Simulation summary

compound & symmetry & theory & result \\
\hline
Cu3Cs3Sb2 & R-3m & r²SCAN+rVV10 & D_calc 5.12 g/cm3; energy relative to the most stable decomposition products 112 meV/atom; cohesive energy (E_coh) 2.82 eV atom⁻¹ \\
Os2NbHf & Fm-3m & r2SCAN & D_calc 16.42 g/cm3; cohesive energy (E_coh) 7.70 eV atom⁻¹; electronic DOS g(E_F) 0.72 per eV per atom \\